{"compound": "ScYBa2S5", "space_group": "#36", "method": "r²SCAN+rVV10", "bulk modulus [GPa]": 54}
{"compound": "Fe4VMg", "space_group": "#216", "method": "DFT (r2SCAN)", "bulk modulus [GPa]": 121}
{"compound": "Cr5Ba5O14", "space_group": "#12", "method": "r²SCAN+U", "bulk modulus [GPa]": 110}
{"compound": "RhCrAlO6", "space_group": "#102", "method": "DFT (r2SCAN)", "bulk modulus [GPa]": 239}